DFT results

| compound | space group | method | formation energy from the elements [eV/atom] |
|---|---|---|---|
| Ba2CdGe3 | C2/m | r2SCAN meta-GGA | -0.58 |
| NiAs-type TiAs | P63/mmc, No. 194 | r2SCAN+rVV10 | -1.08 |
| Al4V2O9 | P-3c1, No. 165 | r2SCAN meta-GGA | -3.04 |
| SrCuSF | P4/nmm, No. 129 | r2SCAN+rVV10 | -2.34 |